## ordered Sn$_{0.125}$Ge$_{0.875}$ (#146), As$_{\mathrm{Ge}}$ defect (site 1 of 3), 1 in 28
PBEsol results
ΔE$_{sub}$: -0.03 eV

## TlAgLi2Cl6 (R3), thallium-site titanium, substituted fraction x = 1/4
r2SCAN results
ΔE$_{sub}$: -3.95 eV

## germanium disulfide (#122), Mn$_{\mathrm{Ge}}$ defect, 1 in 10
HSE06 results
remark: doubtful: it includes the strain energy of another functional's geometry
ΔE$_{sub}$: 1.30 eV

## Cd4Hg2S5Se (P3m1), Bi substituting for Hg (next to 1 S and 3 Se), 1 in 6
r2SCAN results
remark: doubtful
ΔE$_{sub}$: 1.03 eV

## A15 Mo3Si (Pm-3n), Re substituting for Si, 1 in 8
r2SCAN results
ΔE$_{sub}$: 2.18 eV

## Mo$_{3}$VSe$_{7}$Te (#8), As$_{\mathrm{Se}}$ defect (site 3 of 5), 1 in 28
rVV10 results
ΔE$_{sub}$: 1.22 eV

## Nb2CSi (P63/mmc), Hf substituting for Nb, 1 in 16
r2SCAN results
ΔE$_{sub}$: -0.37 eV

## Li4CuBr5 (R3m), Te substituting for Br (site 3 of 5), 1 in 15
r2SCAN+rVV10 results
ΔE$_{sub}$: 1.56 eV